AgIn$_{8}$Ga$_{2}$ [Immm] was studied in r2SCAN, where its Ag 4d PDOS per atom integrated over occupied states equals 9.8, its Ag 4d-band center vs. E$_{F}$ (occupied states) equals -5.02 eV, its In 5s PDOS per atom integrated over occupied states equals 1.3, its In 5s-band center vs. E$_{F}$ (occupied states) equals -4.69 eV, its In 5p PDOS per atom integrated over occupied states equals 1.8 and its In 5p-band center vs. E$_{F}$ (occupied states) equals -3.69 eV.

Within r2SCAN, RbClF$_{4}$ [I4/mcm] is found to have a volume per atom of 19 A^3/atom.

Hf$_{2}$ZrNi$_{2}$AuZn$_{3}$ [Amm2] was studied in r2SCAN, where its Au 5d PDOS per atom integrated over occupied states equals 9.6, its Au 5d-band center vs. E$_{F}$ (occupied states) equals -5.56 eV, its Zn 3d PDOS per atom integrated over occupied states equals 9.9 and its Zn 3d-band center vs. E$_{F}$ (occupied states) equals -7.41 eV.

Within r2SCAN, Y$_{2}$Sc$_{3}$ [I4/mmm] is found to have an Y 4d contribution to N(E$_{F}$) in states per eV per Y atom of 0.91 and a Sc 3d contribution to N(E$_{F}$) in states per eV per Sc atom of 0.67.

CoOF$_{3}$ [C2/m] was studied in r²SCAN+U+rVV10 shifted to the HSE06 gap, where its threshold energy for direct absorption of 1 per micrometer equals 2.82 eV, its calculated absorption threshold measured from the band-gap energy equals 0.04 eV, its threshold energy for direct absorption of 10 per micrometer equals 3.00 eV, its direct optical absorption coefficient α at λ = 589 nm equals 0.00 per μm and its limiting efficiency of a 0.5-micrometre-thick solar cell based on the direct absorption spectrum equals 4.3 %.

Within r2SCAN, TiTa$_{2}$Ir [Ama2] is found to have a heat of formation of -0.6 eV per atom.

Within r2SCAN, Sc$_{9}$ZrIn$_{2}$ [P4/mmm] is found to have an electron population outside the atomic regions per formula unit of 0.27.

MgNi$_{2}$Si$_{2}$ [I4/mmm] was studied in r2SCAN, where its heat of formation equals -0.4 eV per atom.

SrIrSiN [P4/nmm] was studied in r2SCAN, where its nearest-neighbour bond length d(Si–N) equals 1.68 angstrom, its nearest-neighbour bond length d(Ir–Si) equals 2.37 angstrom and its nearest-neighbour bond length d(Sr–N) equals 2.54 angstrom.

Within r2SCAN, Zr$_{2}$WMn$_{3}$ [R$\bar{3}$m] is found to have a Zr 4d PDOS per atom integrated over occupied states of 3.1, a Zr 4d-band center vs. E$_{F}$ (occupied states) of -1.85 eV, a W 5d PDOS per atom integrated over occupied states of 5.1, a W 5d-band center vs. E$_{F}$ (occupied states) of -2.48 eV, a Mn 3d PDOS per atom integrated over occupied states of 5.8 and a Mn 3d-band center vs. E$_{F}$ (occupied states) of -1.96 eV.

Within r²SCAN+rVV10, Tl$_{2}$NbBr$_{2}$Cl$_{4}$ [C2/m] is found to have an average electron effective mass of 2.20 m₀.

Within r2SCAN, YZn$_{3}$As$_{3}$ [Pnma] is found to have a nearest-neighbour bond length d(Zn–As) of 2.45 angstrom and a nearest-neighbour bond length d(Y–As) of 2.93 angstrom.

CrMn4Ru [C2] was studied in r2SCAN, where its unsigned quadrupole coupling constant (QCC) of Ru equals 41.5 MHz and its Ru NQR frequency ν$_{NQR}$ (highest line) equals 11.9 MHz.

Within r2SCAN, ScIrAl [P-62m] is found to have a volume per atom of 17 A^3/atom.

Within r2SCAN, Cu$_{2}$Ge(PO$_{4}$)$_{2}$(OH)$_{2}$·4H$_{2}$O [P2$_{1}$/c] is found to have a m$_{h}$* (∥ b) of 9.7 m₀.

BaSr$_{4}$O$_{5}$ [C2/m] was studied in r2SCAN, where its bandgap pressure coefficient α$_{P}$ equals -16.9 meV/GPa, its calculated hydrostatic deformation potential of the gap (dE_g/dlnV) equals 1.49 eV, its calculated volume deformation potential of the minimum direct band gap equals 1.45 eV and its bulk modulus equals 88.2 GPa.